| formula | system | functional | remark | projectile depth at 1.3 fs [Å] | projectile depth at 11.6 fs [Å] | projectile depth at 22.3 fs [Å] | projectile depth at 33.4 fs [Å] | projectile depth at 46.1 fs [Å] | projectile depth at 49.3 fs [Å] |
|---|---|---|---|---|---|---|---|---|---|
| monolayer of WSe2 | one impact of a neutral 25 eV Xe atom, incident along the normal, on a line that passes 0.51 Å from Se at the top and 1.48 Å from W 1.7 Å below the top, slab at 0 K, depths below the host's highest atom, negative above it | r2SCAN molecular dynamics | one trajectory, not a mean | -4.22 | -3.60 | -2.95 | -2.30 | -1.67 | -1.55 |